Computed values

| compound | case | theory | remark | result |
|---|---|---|---|---|
| hydroxylated monoclinic HfO2(-111), with 2.3 terminal OH and 2.3 bridging OH per nm² | Si atom (bonded to 2 H and 2 N, and to O of the surface) of intact adsorbed SiH2(NMe2)2, coverage 0.76 per nm² | PBEsol ΔSCF on r²SCAN+rVV10 geometries | not checked against measurements; a bond of the surface opens | core-level Si 2p3/2 binding-energy shift (relative to Si bonded to 2 H and 2 N in gaseous SiH2(NMe2)2) -0.27 eV |
| a-Al₂O₃ (7.2 OH/nm²) | Si atom (in SiH3; bonded to 3 H, and to O of the surface) of the adsorbed product of the step O-H* + SiH3(NiPr2) → O-SiH3* + HNiPr2, θ = 0.90 nm⁻² | HSE06 ΔSCF on r²SCAN+rVV10 geometries | not checked against measurements; one small patch, and a learned potential made the glass; the surface is metastable, as it has a lower form; the product may have lower forms | Si 2p3/2 CLS (reference: Si bonded to 3 H and N in SiH₃(NiPr₂) gas) -0.35 eV |
| bare β-Si3N4(0001) | Si atom (bonded to 2 C and 2 N, and to N of the surface) of intact adsorbed SiMe2(NMe2)2, coverage 0.67 per nm² | PBEsol ΔSCF on r²SCAN+rVV10 geometries | not checked against measurements; the surface is metastable, as it has a lower form; at best metastable, as a reacted form is lower | Si 2p3/2 core-level shift relative to Si bonded to 2 N and 2 C in gas-phase SiMe2(NMe2)2 1.78 eV |
| clean (110) surface of In₀.₅Ga₀.₅As | Si atom (in Cl5Si2; bonded to 3 Cl and Si) of reacted Si2Cl6 (split into Cl5Si2 (on As) and Cl (on Ga)), θ = 0.69 nm⁻² | r²SCAN ΔSCF on r²SCAN+rVV10 geometries | not checked against measurements; the alloy is an ordered stand-in; other products may be lower | Si 2p3/2 binding energy shift relative to Si bonded to 3 Cl and Si in gas-phase Si₂Cl₆ -1.35 eV; initial-state Si 2p3/2 CLS vs. Si with 3 Cl and one Si as nearest neighbors in Si₂Cl₆ vapor 0.13 eV; ΔBE_final-state(Si 2p3/2) vs. Si bonded to 3 Cl and Si in Si₂Cl₆(g) -1.48 eV |
| adsorbate-free Cu(111) | Si atom (bonded to 4 O) of intact adsorbed Si(OMe)4, θ = 1.14 nm⁻² | RPBE ΔSCF on r²SCAN+rVV10 geometries | not checked against measurements; the hole is probably overscreened in this small cell | core-level Si 2p3/2 binding-energy shift (relative to Si bonded to 4 O in gaseous Si(OMe)4, after adding the adsorbate-free surface's work function) -0.05 eV |
| clean C54-TiSi₂(001) | Si atom (bonded to 2 Si and 2 Ti of the surface) of reacted SiCl2 (split into Si (on Si and Ti) and 2 × Cl (on Ti)), θ = 0.64 nm⁻² | PBEsol ΔSCF on r²SCAN+rVV10 geometries | not checked against measurements; the thin slab distorts; the surface is metastable, as it has a lower form; other products may be lower | EB(Si 2p3/2) + Φ(adsorbate-free surface) − EB(Si 2p3/2 of Si bonded to 2 Cl in gas-phase SiCl₂) -6.86 eV |
| bare Ru(0001) | Si atom (bonded to 2 H and 2 N) of intact adsorbed SiH2(NEt2)2, coverage 0.63 per nm² | RPBE ΔSCF on r²SCAN+rVV10 geometries | not checked against measurements; at best metastable, as a reacted form is lower; a charge-transfer final state, so the main line may lie higher | core-level Si 2p3/2 binding-energy shift (relative to Si bonded to 2 H and 2 N in gaseous SiH2(NEt2)2, after adding the adsorbate-free surface's work function) -0.05 eV |
| bare Ge(100), with buckled dimers (p(2×2)) | Si atom (bonded to 3 H and N; one of 3 alike) of intact adsorbed trisilylamine, coverage 0.78 per nm² | PBEsol ΔSCF on r²SCAN+rVV10 geometries | not checked against measurements; at best metastable, as a reacted form is lower | Si 2p3/2 CLS (reference: Si bonded to 3 H and N in SiH₃(NSi₂H₆) gas) -0.84 eV |
| clean m-ZrO₂(001) | Si atom (in C3H9Si; bonded to 3 C, and to O of the surface) of reacted SiMe3Cl (split into C3H9Si (on O) and Cl (on Zr)), θ = 0.93 nm⁻² | PBEsol ΔSCF on r²SCAN+rVV10 geometries | not checked against measurements; the surface is metastable, as it has a lower form; other products may be lower | ΔEB(Si 2p3/2) relative to Si bound to one Cl and 3 C in gaseous (CH3)3SiCl -0.90 eV |
| clean (110) surface of GaAs | Si atom (bonded to 4 O) of intact adsorbed Si(OEt)4, θ = 0.74 nm⁻² | HSE06 ΔSCF on r²SCAN+rVV10 geometries | not checked against measurements | core-level Si 2p3/2 binding-energy shift (relative to Si bonded to 4 O in gaseous Si(OEt)4) 0.81 eV |
| pristine hexagonal La₂O₃(0001) | Si atom (in Cl2HSi; bonded to H and 2 Cl, and to O of the surface) of reacted SiHCl3 (split into Cl2HSi (on La and O) and Cl (on La)), θ = 0.83 nm⁻² | HSE06 ΔSCF on r²SCAN+rVV10 geometries | not checked against measurements; other products may be lower; a little less sure, as it converged slowly | ΔEb(Si 2p3/2) relative to the Si site with bonds to H and 3 Cl in an isolated SiHCl₃ molecule -2.20 eV |
| Ir(111), with a quarter layer of O in fcc hollows (2×2) | Si atom (bonded to 3 H, and to Ir of the surface) of intact adsorbed SiH3, coverage 0.98 per nm² | RPBE ΔSCF on r²SCAN+rVV10 geometries | not checked against measurements; at best metastable, as a reacted form is lower | EB(Si 2p3/2) + Φ(adsorbate-free surface) − EB(Si 2p3/2 of Si bonded to 4 H in gas-phase SiH₄) -2.86 eV |
| unpassivated silicon (100) in the p(2×2) tilted-dimer structure | Si atom (bonded to 2 H and 2 N, and to Si of the surface) of intact adsorbed SiH2(NEt2)2, θ = 0.42 nm⁻² | HSE06 ΔSCF on r²SCAN+rVV10 geometries | not checked against measurements; partly dissociated, with a bond stretched by over 18%; at best metastable, as a reacted form is lower | shift in Si 2p3/2 binding energy from Si bonded to 2 H and 2 N in gas-phase SiH2(NEt2)2 -0.67 eV |
| clean (10-10) surface of GaN | Si atom (in H4Si2; bonded to 2 H and Si, and to N of the surface; one of 2 alike) of reacted Si2H6 (split into H4Si2 (on N) and 2 × H (on Ga)), θ = 1.01 nm⁻² | PBEsol ΔSCF on r²SCAN+rVV10 geometries | not checked against measurements; other products may be lower | Si 2p3/2 binding energy shift relative to Si bonded to 3 H and Si in gas-phase Si₂H₆ -0.59 eV |
| gaseous aminotrimethylsilane (SiMe3(NH2)) | Si atom (bonded to N and 3 C), gas phase, single molecule | CCSD(T) with a fixed core hole on r²SCAN+rVV10 geometries | - | Si 2p3/2 BE shift from Si with 4 bonded H neighbors in SiH₄ vapor -1.07 eV |
| clean (100) surface of MgO | Si atom (bonded to 3 H and N, and to O of the surface) of intact adsorbed SiH3(NMe2), θ = 0.71 nm⁻² | HSE06 ΔSCF on r²SCAN+rVV10 geometries | not checked against measurements | core-level Si 2p3/2 binding-energy shift (relative to Si bonded to 3 H and N in gaseous SiH3(NMe2)) -1.35 eV |
| clean (10-10) surface of AlN | Si atom (bonded to 3 Cl and Si; one of 2 alike) of intact adsorbed Si2Cl6, θ = 1.08 nm⁻² | HSE06 ΔSCF on r²SCAN+rVV10 geometries | not checked against measurements; at best metastable, as a reacted form is lower; less sure, as electrons probably drifted into a level that the hole pulls down | Si 2p3/2 binding energy shift relative to Si bonded to 3 Cl and Si in gas-phase Si₂Cl₆ -0.34 eV |
| hydroxylated anatase TiO₂(001) surface (4.7 terminal OH/nm²) | Si atom (bonded to 3 O and C, and to O of the surface) of intact adsorbed Si(nPr)(OMe)3, θ = 0.78 nm⁻² | HSE06 ΔSCF on r²SCAN+rVV10 geometries | not checked against measurements; the real surface's full reconstruction is left out | core-level Si 2p3/2 binding-energy shift (relative to Si bonded to 3 O and C in gaseous Si(nPr)(OMe)3) 0.33 eV |
| unpassivated diamond (100) 2×1 with symmetric dimers | Si atom (in Cl3Si; bonded to 3 Cl, and to C of the surface) of reacted SiCl4 (split into Cl3Si (on C) and Cl (on C)), θ = 0.99 nm⁻² | HSE06 ΔSCF on r²SCAN+rVV10 geometries | not checked against measurements; other products may be lower | Si 2p3/2 BE shift from Si with 4 bonded Cl neighbors in SiCl₄ vapor -1.81 eV |
| amorphous SiO2 with 4.1 OH per nm² | Si atom (in CH4Si; bonded to H and C, and to 2 O of the surface) of the adsorbed product of the step O-H* + O-SiH2Me* → (O)2SiHMe* + H2 (earlier: SiH3Me binds at O-H and loses H as H2), coverage 0.69 per nm² | HSE06 ΔSCF on r²SCAN+rVV10 geometries | not checked against measurements; one small patch, and a learned potential made the glass; the surface is metastable, as it has a lower form; the product may have lower forms | core-level Si 2p3/2 binding-energy shift (relative to Si bonded to 3 H and C in gaseous SiH3Me) 1.30 eV |
| OH-terminated β-Ga₂O₃(010) with 5.8 terminal and 5.8 bridging hydroxyls per nm² | Si atom (in Cl5Si2; bonded to 2 Cl and Si, and to 2 O of the surface) of the adsorbed product of the step O-H* + Si2Cl6 → O-Si(SiCl3)Cl2* + HCl (SiCl3 = trichlorosilyl), θ = 0.73 nm⁻² | HSE06 ΔSCF on r²SCAN+rVV10 geometries | not checked against measurements; the product may have lower forms | Si 2p3/2 binding energy shift relative to Si bonded to 3 Cl and Si in gas-phase Si₂Cl₆ -1.81 eV |
| Si₀.₅Ge₀.₅(100) surface with OH bound to the Si atom and H to the Ge atom of each dimer, on alternating sides of the row | Si atom (in C3H9Si; bonded to 3 C, and to O of the surface) of reacted SiHMe3 (split into C3H10OSi (with OH from the slab, with no bond to the surface) and H (on Si)), θ = 0.82 nm⁻² | PBEsol ΔSCF on r²SCAN+rVV10 geometries | not checked against measurements; one random arrangement of the alloy; other products may be lower | core-level Si 2p3/2 binding-energy shift (relative to Si bonded to H and 3 C in gaseous SiHMe3) -0.90 eV |
| fully NH-covered TiN(111), with NH on the N sites that continue the bulk lattice | Si atom (in C4H12NSi; bonded to 2 H and N, and to N of the surface) of the adsorbed product of the step N-H* + SiH2(NEt2)2 → N-SiH2(NEt2)* + HNEt2, θ = 1.08 nm⁻² | RPBE ΔSCF on r²SCAN+rVV10 geometries | not checked against measurements; an idealized termination; the product may have lower forms; the hole is probably overscreened in this small cell | core-level Si 2p3/2 binding-energy shift (relative to Si bonded to 2 H and 2 N in gaseous SiH2(NEt2)2, after adding the adsorbate-free surface's work function) -2.51 eV |
| adsorbate-free Al(111) | Si atom (in SiH2; bonded to 2 H, and to 3 Al of the surface) of the adsorbed product of the step SiH2Cl* → SiH2* + Cl* (earlier: SiH2Cl2 dissociates at its bond to Cl), θ = 0.91 nm⁻² | r²SCAN ΔSCF on r²SCAN+rVV10 geometries | not checked against measurements; the product may have lower forms | vacuum-referenced Si 2p3/2 binding-energy shift (work function of the adsorbate-free surface added) vs. gas-phase SiH₂Cl₂ (Si bonded to 2 H and 2 Cl) -5.54 eV; ΔEB(Si 2p3/2), initial-state part (vs. Si bound to 2 H and 2 Cl in gas-phase SiH₂Cl₂, adsorbate-free surface WF added) -1.78 eV; final-state (screening) part of the Si 2p3/2 shift (relative to Si bonded to 2 H and 2 Cl in gaseous SiH2Cl2, after adding the adsorbate-free surface's work function) -3.76 eV |
| bare Pt(111) | Si atom (in SiH; bonded to H, and to 3 Pt of the surface) of reacted SiH2I2 (split into SiH (on Pt), H (on Pt) and 2 × I (on Pt)), coverage 0.94 per nm² | RPBE ΔSCF on r²SCAN+rVV10 geometries | not checked against measurements; other products may be lower | vacuum-referenced Si 2p3/2 binding-energy shift (work function of the adsorbate-free surface added) vs. gas-phase SiH₂I₂ (Si bonded to 2 H and 2 I) -2.67 eV |